First-principles data

| compound | system | theory | remark | ⁷¹Ga quadrupolar coupling constant C_Q [MHz] | EFG tensor asymmetry |
|---|---|---|---|---|---|
| amorphous InGaZnO4 | Ga atom (bonded to 4 O; 3.24 Å from the defect) at an O vacancy (charge 0; the missing O was bonded to 3 In and 1 Zn; nearest metals Zn at 1.6 Å, In at 2.0 Å, In at 2.3 Å, In at 2.5 Å and Zn at 3.0 Å) | r2SCAN | such values missed their lab check; a learned potential made the glass | -18.3 | 0.41 |